First-principles data

| compound | space group | theory | result |
|---|---|---|---|
| SrSnSiO₅ | C2/c, no. 15 | r²SCAN | m_e* at 2° from c 0.41 mₑ; electron mass parallel to the b-axis 0.45 mₑ; m_e* at 2° from the (100) plane normal 0.48 mₑ |
| Sr₃Nd₂UAs₆ | C2/m, no. 12 | r2SCAN+rVV10 | electron mass parallel to the b-axis 14 mₑ; effective mass m_n* for electrons 5° away from the a axis 16 mₑ; electron effective mass m_e* at 5° from the (001) normal 22 mₑ |